r2SCAN run on Sr3Ca4Zn in P4/mmm, No. 123 finished: Ca–Zn nearest-neighbor distance = 3.25 angstrom, Ca–Ca nearest-neighbor distance = 3.45 angstrom, Sr–Sr nearest-neighbor distance = 3.90 angstrom
r2SCAN run on SrPtCu2 in R3m, No. 160 finished: Pt–Cu nearest-neighbor distance = 2.50 angstrom, Cu–Cu nearest-neighbor distance = 2.51 angstrom, Sr–Cu nearest-neighbor distance = 2.89 angstrom
r²SCAN+U run on Ba3CrSb2O9 in P-3m1, No. 164 finished: Sb–O nearest-neighbor distance = 2.00 angstrom, Cr–O nearest-neighbor distance = 2.06 angstrom, Ba–O nearest-neighbor distance = 2.88 angstrom
r2SCAN run on SrRh5P2 in Immm finished: Rh–P nearest-neighbor distance = 2.26 angstrom, Sr–Rh nearest-neighbor distance = 3.19 angstrom
r2SCAN run on SnSbF6 in Fm-3m, No. 225 finished: Sn–F nearest-neighbor distance = 2.15 angstrom, Sb–F nearest-neighbor distance = 2.18 angstrom
r2SCAN run on Cu3GaF8 in C2 finished: Ga–F nearest-neighbor distance = 1.85 angstrom, Cu–F nearest-neighbor distance = 1.93 angstrom
r²SCAN+U run on Tl2MgVF6 in Fm-3m, No. 225 finished: Mg–F nearest-neighbor distance = 2.02 angstrom, V–F nearest-neighbor distance = 2.12 angstrom, Tl–F nearest-neighbor distance = 2.92 angstrom
r2SCAN run on Zn8Al in I4/mmm, No. 139 finished: Zn–Zn nearest-neighbor distance = 2.73 angstrom, Zn–Al nearest-neighbor distance = 2.75 angstrom
r2SCAN run on RaSrCe2O6 in P21/m, No. 11 finished: Ce–O nearest-neighbor distance = 2.23 angstrom, Sr–O nearest-neighbor distance = 2.55 angstrom, Ra–O nearest-neighbor distance = 2.77 angstrom
r2SCAN run on CaPd2Bi2 in P21/m, No. 11 finished: Pd–Bi nearest-neighbor distance = 2.73 angstrom, Ca–Pd nearest-neighbor distance = 3.04 angstrom
r2SCAN run on BaCaAg2P2 in P-3m1, No. 164 finished: Ag–P nearest-neighbor distance = 2.55 angstrom, Ca–Ag nearest-neighbor distance = 3.12 angstrom, Ba–P nearest-neighbor distance = 3.40 angstrom
r2SCAN run on NbRuCuSn in F-43m, No. 216 finished: Nb–Cu nearest-neighbor distance = 2.74 angstrom, Ru–Sn nearest-neighbor distance = 2.74 angstrom